When a free-standing (011) film of 8 cation layers cut from polar orthorhombic (Pca21) HfO2 (polar axis c, with 4 H2O taken up on each face and 1 × (H⁺ taken off on the positive face and H⁺ added on the negative face) per 37 Å² cell) is calculated with one-shot HSE06 on r2SCAN+rVV10 orbitals and geometries (remark: not checked against measurements; the bare film is only metastable), the energy change per cell on H2O uptake, relative to the bare film (negative if favourable) is -9.529 eV.

We ran r2SCAN+rVV10 on a free-standing (010) slab of polar orthorhombic (Pca21) Hf0.5Zr0.5O2 with 6 cation layers (polar axis: c, ordering: alternate Hf/Zr planes, surface substitution: O → 2 F, count on each face: 2 per 27 Å² cell) (remark: not checked against measurements; the bare film is only metastable; it may have no barrier to the lower form; only metastable) and found that its total-energy change per oxygen atom of the bare film replaced by 2 F, with uptake of HF and release of H2O (exothermic if negative) is -2.718 eV and its Δ(E_vac − E_VBM) relative to the bare film (bulk VBM, mean of the two faces) is 0.04 eV.